Computed values

crystal & space group & system & method & remark & result \\
\hline
arsenic triselenide (As$_2$Se$_3$) & P$\bar{3}$m1 & nanosheet, thickness of 2 layers & GLLB-SC & - & direction-averaged hole mass m$_h$ (harmonic mean) 0.619 m_0 \\
IrPt$_8$ & I4/mmm & (110)-oriented surface, 5.9 Å thick layer & HISS & - & work function 5.86 eV \\
Co$_6$Pd & R$\bar{3}$m & - & DFT (r2SCAN) & - & lattice constant a 2.545 Å; c 43.13 Å \\
In$_2$Ga$_5$AlP$_8$ & P3m1 & neutral indium-on-gallium antisite defect (In$_{\mathrm{Ga}}$) (site 3 of 5), 48-atom supercell, referenced to the pure elements & AM05 & doubtful: it includes the strain energy of another functional's geometry & formation energy 0.46 eV \\
Y$_2$Mn$_3$NiSi$_4$ & P$\bar{4}$m2 & - & hybrid DFT (HSE06) & doubtful & mean atomic volume 16.9 Å³/atom \\
Hf$_2$Sn & I4/mcm & arsenic at the tin position (As$_{\mathrm{Sn}}$), 1 of 8 replaced & DFT (r2SCAN) & - & DOS within ~0.4 eV of E$_F$ 0.393 states/eV per atom \\
YbNiGa & Pnma & (001)-oriented surface, 3.7 Å thick layer & DFT (r2SCAN) & - & surface energy γ 1.24 J/m^2 \\
Ga$_2$Al$_5$P$_5$As$_2$ & Cm & neutral arsenic-on-aluminum antisite defect (As$_{\mathrm{Al}}$) (site 2 of 5), supercell size: 28 atoms & MN12-SX & - & theoretical largest energy gap near the Fermi level 0.682 eV; theoretical E$_{gap}$ (HOMO-LUMO) 0.568 eV \\
Sc$_3$IrGa$_5$ & P$\bar{6}$2m & (10$\bar{1}$0)-oriented surface, 11.4 Å thick layer & DFT (PBEsol) & - & surface energy γ 1.66 J/m^2 \\
Co$_2$HfSi$_2$ & I4/mmm & - & rVV10 & - & DOS within ~0.4 eV of E$_F$ 0.553 states/eV per atom \\
PdCu8 & - & (100) film, about 12 Å thick ({110} on the underlying cubic axes), with Ag for the outermost Cu & hybrid DFT (HSE06) & doubtful & DOS within ~0.2 eV of E$_F$ 0.215 states/eV per atom \\
RbCaSb & P4/nmm & (100)-oriented surface, 16.0 Å thick layer & DFT (LDA) & doubtful: it includes the strain energy of another functional's geometry & surface energy γ 0.53 J/m^2 \\
MnCo$_2$Al & Fm$\bar{3}$m & scandium at the cobalt position (Sc$_{\mathrm{Co}}$), 1 of 16 replaced & DFT (r2SCAN) & - & energy of substitution 1.42 eV \\
zinc tungstate (ZnWO$_4$) & P2$_1$/c & - & GAM & doubtful: the cells may differ in a second way, such as a distortion that only some of them made, so their differences needn't come from the stated change & theoretical VBM–CBM gap 1.18 eV \\
CdSn4Se5 & I4/m & (110) surface, 13.2 Å film & TM & - & valence band maximum below the vacuum level 4.28 eV \\
LuZnSn$_2$ & P4/nmm & (100)-oriented surface, 4.3 Å thick layer & DFT (PBEsol) & - & theoretical VBM–CBM gap 0.00 eV \\
In3GaTeSeS2 & Pm & - & hybrid DFT (HSE06) & - & direction-averaged hole mass m$_h$ (harmonic mean) 0.452 m_0 \\
Ni$_2$ZnAl$_2$ & P4/mbm & - & DFT (r2SCAN) & - & formation energy per atom -0.45 eV/atom \\
Sr2Ca6Ir & Fm-3m & (111) surface, 6.5 Å film & optB88-vdW & doubtful & DOS within ~0.2 eV of E$_F$ 0.550 states/eV per atom \\
ZrTiSi & P4/nmm & (100)-oriented surface, 5.6 Å thick layer & WC & doubtful: it includes the strain energy of another functional's geometry & surface energy γ 2.46 J/m^2 \\
Cs$_3$KTe$_2$Cl$_8$I$_4$ & P$\bar{4}$m2 & - & hybrid DFT (HSE06) & - & theoretical VBM–CBM gap 2.27 eV \\
CuIn$_5$ & I4/mcm & (100)-oriented surface, 10.4 Å thick layer & DFT (r2SCAN) & - & surface energy γ 0.53 J/m^2 \\
ditungsten boride (W$_2$B) & I4/mcm & strontium at the tungsten position (Sr$_{\mathrm{W}}$), 1 of 16 replaced & DFT (r2SCAN) & - & lattice constant a 5.609 Å; c 4.837 Å; average distance from the dopant site to its 15 nearest neighbors 2.873 Å; change in average atomic volume 3.397 % \\
Ba$_2$IrO$_4$ & I4/mmm & lutetium at the barium position (Lu$_{\mathrm{Ba}}$), 1 of 10 replaced & MACE-MPA-0 (machine-learned potential) & - & energy of substitution -1.29 eV \\
Co$_2$AuCuSn$_4$ & P$\bar{3}$m1 & (10$\bar{1}$0)-oriented surface, 10.5 Å thick layer & r2SCAN+SOC & doubtful: it includes the strain energy of another functional's geometry & surface energy γ 1.09 J/m^2 \\
HfPt3S3Se5 & Cm & neutral S vacancy (site 3 of 3), 24-atom cell & r2SCAN+D3(BJ) & - & mean radial displacement of the defect's first coordination shell (positive outward) 0.289 Å; maximum host-atom displacement 0.552 Å \\
TiBiAl$_2$O$_6$ & R3 & neutral oxygen vacancy (V$_{\mathrm{O}}$) (site 2 of 2), supercell size: 40 atoms & DFT (PBEsol) & - & DOS within ~0.4 eV of E$_F$ 0.336 states/eV per atom; near-E$_F$ spin polarization 79.36 %; net spin magnetisation per cell 3.99 μB; maximum local spin moment 0.698 μB \\
B$_2$NP & R3m & - & DFT (PBEsol) & - & DOS within ~0.4 eV of E$_F$ 0.030 states/eV per atom \\
Rb$_2$Mn$_3$O$_4$ & P$\bar{1}$ & - & DFT (r2SCAN) & not the ground state & maximum local spin moment 4.177 μB \\
Mn3SiC & I4/mcm & - & DFT (PBEsol) & doubtful & mean atomic volume 10.2 Å³/atom \\
Ti$_2$NbZn$_3$ & P4/mmm & - & hybrid DFT (HSE06) & doubtful: it includes the strain energy of another functional's geometry & formation energy per atom -0.13 eV/atom \\
BaSbAs & P21/m & La substituting for Ba, 1 in 8 & DFT (r2SCAN) & - & energy of substitution -0.40 eV \\